Li2ZnSeS (P3m1); r²SCAN; calculated smallest direct gap 2.61 eV
Au2LiNa2Sn2 (P-4m2); r²SCAN; lowest plasma energy E_p over electric-field directions 5.19 eV; plasma frequency anisotropy ω_p,mid/ω_p,max along the principal axes 1; solar absorptance of a flat surface 32 %; visible light transmission (VLT) at 10 nm film thickness 68 %; plasmonic quality factor −ε_1/ε_2 at 633 nm 2.06; reflectivity at 633 nm 77 %
B6Be2Cu3O14 (P-43m); r2SCAN+U (remark: without LO-TO splitting); top zone-centre optical mode 1363 cm⁻¹
Al3Ti (I4/mmm), (118)-oriented surface; r²SCAN; surface formation energy 1.6 J/m2
AlGe5Ni3Zn (Immm), (211)-oriented surface, without spin polarization; GGA-PBEsol; surface formation energy 1.0 J/m2
CrCuTe2 (P-3m1); r²SCAN (remark: the magnetic order is undecided); maximum local magnetic moment 3.39 μB; saturation magnetisation μ_0M_s 0.00 T; magnitude of the spin polarization at the Fermi level 0.00 %; lowest energy among non-FM spin configurations, referenced to FM -2 meV per magnetic atom
WN2H2 (P-3m1); rev-vdW-DF2; density ρ 8.40 g/cm³; energy relative to competing phases 248 meV/atom; N(E_F) 0.23 per eV per atom
FeMnSi2 (P21), double counting: fixed, bands: r2scan, kelvin: 600; r2SCAN+DMFT at 600 K with a fixed double counting, paramagnetic, with an assumed rate for phonons (remark: with mostly assumed scattering); ρ_DMFT(600 K) 205 μΩ cm
BaBi2O6 (P-31m); full matrix elements in PBEsol, on HSE06's bands; full-matrix-element electron mobility 50 cm²/(V s)
Ti2NbH7 (P-3m1), (10-11) surface; r²SCAN; workfunction 4.1 eV
Mg2P2Zn (P3m1); r²SCAN; density ρ 3.21 g/cm³; energy relative to competing phases 14 meV/atom; cohesive energy (E_coh) 2.98 eV/atom
Ba7Bi3O2 (I4/mmm); r2SCAN+rVV10; ΔH_f -1.7 eV/atom
CuGeSbSe2Te (R3m); HSE; calculated energy gap 0.5 eV
C2Mo2Ti (R-3m); isotropic Eliashberg theory in PBEsol; T_c (isotropic Migdal–Eliashberg) 7.7 K
NdNiSb2 (P4/nmm), (102)-oriented surface, without spin polarization; r²SCAN; surface formation energy 0.9 J/m2
Cs4SiTe4 (P-43n); HSE; calculated smallest direct gap 2.82 eV